Computed values

| crystal | space group | theory | formation enthalpy [eV atom⁻¹] | measured |
|---|---|---|---|---|
| Mo3Mn | Cmmm | r²SCAN | 0.07 | - |
| K2PbCdCl6 | P4mm | r2SCAN+rVV10 | -1.71 | - |
| Mn6FeCo | P4/mmm | r²SCAN | -0.03 | - |
| NbMnP | P21/m | r²SCAN | -0.84 | - |
| C16H13ClOS | Cc | r2SCAN+rVV10 | -0.06 | - |
| Cu3Sb | P63/mmc | r²SCAN | 0.09 | Cu3Sb (phase not stated): formation enthalpy = -2.5 kcal/mol (298 K) |
| Ca2RhSn6 | Amm2 | r²SCAN | -0.42 | - |
| BaCa2WN4 | Pmn21 | r²SCAN | -1.20 | - |
| NaAlP | C2/m | r²SCAN | -0.59 | - |
| CeAm2P3 | Immm | r2SCAN+rVV10 | -1.50 | - |
| La4SiTeS2 | P2/m | r2SCAN+rVV10 | -1.89 | - |
| Hf2FeGe | P21/m | r²SCAN | -0.43 | - |